Compound & Symmetry & Functional & E$_{coh}$ (DMC) [eV per atom] \\
\hline
avogadrite (KBF$_4$) & Pnma, #62 & diffusion Monte Carlo on cohesion (with LDA's fixed nodes) & 4.93 \\
Ca$_5$Si$_2$N$_6$ & Cm, #8 & diffusion Monte Carlo on cohesion (with LDA's fixed nodes) & 4.99 \\